First-principles data

formula	symmetry	system	functional	remark	result
BaSe2O5	C2/c	sheet, 2 layers	LDA	-	ionization potential (IP) 6.51 eV
Y6RuSb2	P-62m, #189	(10-10) slab, 21.1 Å film	r²SCAN+SOC	doubtful: it includes the strain energy of another functional's geometry	surface formation energy 0.84 J/m2
Ba4Te2PS7	P1	far pair	PBEsol+D3(BJ)	-	calculated maximum gap around the Fermi energy 0.637 eV; calculated highest occupied to lowest unoccupied eigenvalue gap 0.637 eV
Zr5AlSb3	P63/mcm	Si substituting for Al, 1 in 4	PBEsol	-	density of electronic states g(E) within roughly 0.4 eV on either side of the Fermi level 0.463 states/eV per atom
NaBS2	R-3c, #167	Se dopant on a S site (2-fold site), 1 in 24	PBEsol	-	energy of substitution 0.71 eV
ScHf2Co4Si4	C2/m, #12	-	HSE06	-	density of electronic states g(E) within roughly 0.4 eV on either side of the Fermi level 0.405 states/eV per atom
ScPdGa	P-62m	(10-10) surface, 12.6 Å film	PET-OMat-S (machine-learned potential)	-	surface formation energy 1.49 J/m2
Zr3Ni4Si4	Immm	-	HSE06	-	density of electronic states g(E) within roughly 0.4 eV on either side of the Fermi level 0.266 states/eV per atom